First-principles data

transition state of the gas-phase protolysis Ir(cod)Cp + HCOOH → Ir(HCOO)(cod) + CpH, singlet path; cod: 1,5-cyclooctadiene by ωB97X-D3(BJ) → d(Ir–C) of the breaking bond 2.26 Å, breaking-bond Ir-C MBO 0.86, d(H–O) of the breaking bond 1.25 Å, breaking-bond H-O MBO 0.43, distance between the Ir and O atoms of the bond being made 2.12 Å, BO_Mayer(Ir–O) of the forming bond 0.38
hexagonal lanthana (P3̄m1), Si_La-Vac_La pair, charge -2, C1 but nearly Cs symmetry, local vibrational mode: the 4th highest of 5 by r²SCAN (remark: its lab check passed, but had no case like this) → Δω_harm (²⁸Si→³⁰Si at defect Si) -4.9 cm⁻¹
bilayer of WSSe (Se-W-S from the bottom) on WSSe (S-W-Se from the bottom) with its upper layer shifted 1/6 of the cell's long diagonal from AbA AbA stacking, under a vertical pressure of 1 GPa, sites lettered from the bottom, anions in capitals, AbA BcB is at 1/3 by r2SCAN+rVV10 (remark: not checked against measurements) → enthalpy relative to AbA BcB stacking 55.91 meV per unit cell, spacing of the atomic planes bounding the van der Waals gap 3.508 Å, potential step (top vacuum minus bottom vacuum) -8.2 mV
bare InP(110), recoil ejection of P from the surface, kick along the outward normal to the P atom, which has 3 P-In bonds to the surface and lies 0.01 Å below the highest atom, 1.47 nm² cell at 0 K, one trajectory after a recoil of 6.791 eV by r2SCAN molecular dynamics → strongest attractive force pulling the phosphorus atom back towards the surface 3.50 eV/Å, upward shift of the phosphorus atom where the force is largest 1.24 Å, outgoing angle θ_out measured from the normal as the P gets clear of the surface 39 °, tangential kinetic energy of the phosphorus atom as it breaks free of the surface 0.39 eV, kinetic energy of the substrate when P clears the surface 0.43 eV, maximum atomic displacement in the slab as the P atom clears the surface 0.49 Å
transition state for the gas-phase protolysis reaction AlH(CH₃)(OH) + H₂O → AlH(OH)₂ + CH₄, on the S = 0 spin surface by ωB97X-D3(BJ) → distance between the H and C atoms of the bond being made 1.48 Å, BO_Mayer(H–C) of the forming bond 0.37
adsorbate-free MgO(100), reaction AlMe3 → AlMe2* + Me* (dissociative adsorption), 1.41 nm² surface cell by RPBE//r2SCAN+rVV10 (remark: not checked against measurements) → reactant adsorption energy (negative if bound) -0.65 eV, reaction energy relative to the separated reactants 1.20 eV
HZO (Pc), C_O, O position, neighbour shell 2 Hf + 2 Zr averaging 2.19 Å, spin moment 1 μB at q = +5, 0 μB at q = +4 by r²SCAN (remark: it has rearranged away from the named sites; one charge is never the lowest (negative U); an unsure charge correction; a lower structure may be missing; such values missed their lab check) → PL band width W(0 K) for electron capture by the +5 state 0.61 eV
zinc-blende GaAs (F-43m), N on As's site next to Zn on Ga's site, charge -1, C3v symmetry, local vibrational mode: the highest of 2, 2-fold degenerate by r²SCAN → harmonic frequency ω 492 cm⁻¹, harmonic vibrational frequency (64-site supercell, single k-point) 498 cm⁻¹, localised-mode wavenumber in the harmonic approximation for ¹⁵N rather than ¹⁴N on the defect's N site 477 cm⁻¹
clean InAs(111)B-2×2, reaction Al(CH3)3(g) → Al(CH3)2* + CH3* (dissociative adsorption) at two atoms of one trimer (bare As and bare As), 1.92 nm² cell by RPBE//r2SCAN+rVV10 (remark: r2SCAN+rVV10 missed its lab check on barriers; other bonds change too) → Ea,rev 0.00 eV
rock salt ZnO with Mn on 25% of the cation sites, stress-free, one quasi-random Zn36Mn12O48 cell by PBEsol (remark: not checked against measurements) → a-axis length 4.303 Å
zinc-blende SiGe, Ga_Si-Hᵢ pair, ordered alloy, total magnetic moment 1 μB for q = -1 and 0 μB for q = -2, metastable configuration for q = -1 by HSE06 (remark: one charge is never the lowest (negative U); the pair isn't bound at some charges; depends on the cell's size; such barriers missed their lab check, and real ones can be far lower) → classical barrier to electron trapping by the defect in charge state -1, from configuration-coordinate curves 0.38 eV, Marcus barrier for electron capture in charge state -1 0.62 eV, Eb (Marcus), hole capture, q = -2 0.28 eV
the aqueous cleavage of the In-O bond of InF2(H2O)-OIn(OH)2(H2O) (a cluster model of In2O3) by F⁻, 3 further explicit waters, etchant at 1 mol/L, a path on which the metal first binds the new group by r2SCAN-D4/SMD//B3LYP-D4 (remark: this method missed its lab check; includes the metal's uptake of water; the metal may hold too few waters; forms with a further bridge, which can be much lower, were left out) → G(reactant complex) − G(separated reactants) at 25 °C -79.1 kJ mol⁻¹, free energy of the product complex with respect to the isolated reactants at 25 °C -58.0 kJ mol⁻¹